* bare Mo(110) following hydrogen adsorption, 1.2 × 10¹⁴ cm⁻² H added, cell area 0.84 nm²: rev-vdW-DF2//r2SCAN+rVV10 (remark: r2SCAN+rVV10 missed its lab check on level shifts) work function (WF) 4.79 eV, change in surface work function compared with the surface before modification 0.01 eV
* first intermediate in the aqueous oxidation of the Ge-Si bond of Ge(SiH3)(OH)2-SiH3 (a cluster model of SiGe) by H2O2, 3 further explicit waters, etchant at 1 mol/L, multistep oxidation; at this point: with the bond whole: B3LYP-D4/C-PCM d(Ge–Si) for the bond to the leaving group 2.746 Å
* SiHCH3 adsorbed on Sc/Si-terminated ScSi(010) (axes c < a < b): r2SCAN+rVV10//rev-vdW-DF2 (remark: the same calculation in rev-vdW-DF2 missed its lab check) formation energy w.r.t. CH4(g) + SiH4(g) + H2(g) -0.34 eV
* perovskite-type LaAlO3, monodomain epitaxial (111) film, misfit strain 0%, C2/c symmetry, a ≤ b ≤ c in pseudocubic notation, at 0 K and constant strain: r2SCAN+rVV10 with PBEsol's Born charges and ε∞ (remark: not checked against measurements; its symmetry isn't settled) isotropic average of the static dielectric tensor 26.3, zero-frequency dielectric constant for E ⊥ film plane 25.5, zero-frequency relative permittivity along a 26.0, static κ along the b axis 26.4, static ε_r along c 26.5